Simulation summary

According to rev-vdW-DF2, W2Sn2Se7Te (P3m1) has a density of states N(E) averaged over approximately E_F ± 0.4 eV of 0.305 states/eV per atom.